Calculated properties

r²SCAN run on CaMgHg2Al2 [C2/m] finished: V/N = 22 Å³/atom
vdW-DF3-opt1 run on La2PdCu3Sn4 [C222], point defect Sb_{Sn} (site 2 of 3), 1-in-12 replacement (remark: doubtful: it includes the strain energy of another functional's geometry) finished: substitutional energy = 0.0 eV
PET-MAD-S 1.6 (machine-learned potential) run on TiSbTe [C2/m], neutral point defect Sb_{Ti}, 30-atom supercell, elemental reference states finished: defect formation enthalpy ΔHf = 2.8 eV
WC run on open-framework silicon (Si24) [Cmcm], point defect Be_{Si} (site 2 of 3), x_Be = 1.67% finished: cell spin magnetic moment = 0.000 μB, maximum spin magnetic moment on a single atom = 0.000 μB
r²SCAN run on Ba3CaFe2O9 [P-3m1], point defect Ni_{Fe}, 1-in-6 replacement finished: cell spin magnetic moment = 4 μB, maximum spin magnetic moment on a single atom = 2.401 μB
r²SCAN run on Au4In2SnSb [I4/mmm], (100) surface, 5.6 Å film finished: surface energy γ = 0.5 J m⁻²
r²SCAN run on AcZn2VN4 [I-42m], neutral point defect Zn_{N}, 32-atom host supercell finished: greatest distance moved by any host atom = 1.250 Å
HSE run on Ba3Pd2Zn4 [C2/m] finished: computed energy gap = 0.0 eV